Computed values

HISS gives a Pd_Hf center in monoclinic hafnium dioxide (total magnetic moment 0 μB for q = 0 and 1 μB for q = -1) (remark: such values missed their lab check) a FWHM at 0 K of the luminescence from electron capture by a centre of charge 0 of 0.64 eV.